{"compound": "tetragonal NbTaTiC3", "space_group": "I4mm", "method": "LDA", "mean density of states in a window of roughly ±0.4 eV centred on EF [states/eV per atom]": 0.319}
{"compound": "monoclinic copper diphosphide", "space_group": "P21/c", "system": "(001)-oriented surface, 10.5 Å thick", "method": "PBE", "mean nearest-neighbour (NN) spacing [Å]": 2.231, "slab thickness between the outermost nuclei [Å]": 9.394, "minimum distance between any two atoms [Å]": 2.166}
{"compound": "alpha-AgF2", "space_group": "Pbca", "system": "sheet, 2 layers", "method": "PBE+D3(BJ)", "WF [eV]": 6.93}
{"compound": "fluorite-type CuAl2", "system": "(110)-oriented surface, 10.1 Å thick", "method": "PBEsol", "mean density of states in a window of roughly ±0.2 eV centred on EF [states/eV per atom]": 0.337}